DFT results

With HSE06 on r2SCAN+rVV10 geometries, we obtain for ZrO2:(La,F) in the polar Pca2₁ phase, 6.25% cation-site La and 3.12% anion-site F (stress-free, one quasi-random Zr30La2O62F2 cell, uniform polarization reversal through the tetragonal structure) (remark: not checked against measurements) a polarization switching barrier of 37.3 meV per formula unit.